{"compound": "trigonal SnSbSe2S2", "space_group": "P-3m1, #164", "method": "r2SCAN+rVV10", "bulk modulus B0 [GPa]": 34}
{"compound": "trigonal Zr7Te12", "space_group": "P3m1, #156", "method": "r2SCAN meta-GGA", "bulk modulus B0 [GPa]": 42}
{"compound": "K2VSbSe2S3", "space_group": "Ama2", "method": "r2SCAN+rVV10", "bulk modulus B0 [GPa]": 16}
{"compound": "tetragonal PdLa8Ge5", "space_group": "I-4, #82", "method": "r2SCAN meta-GGA", "bulk modulus B0 [GPa]": 51}
{"compound": "orthorhombic IrNi3La4", "space_group": "Pmm2, #25", "method": "r2SCAN meta-GGA", "bulk modulus B0 [GPa]": 63}
{"compound": "RbGdZnSe3", "space_group": "Cmcm", "method": "r2SCAN+rVV10", "bulk modulus B0 [GPa]": 29}
{"compound": "orthorhombic InZn2LiSeS3", "space_group": "Pmn2_1, #31", "method": "r2SCAN+rVV10", "bulk modulus B0 [GPa]": 57}
{"compound": "tetragonal Zr2Si2AsSe", "space_group": "P4/nmm, #129", "method": "r2SCAN meta-GGA", "bulk modulus B0 [GPa]": 113}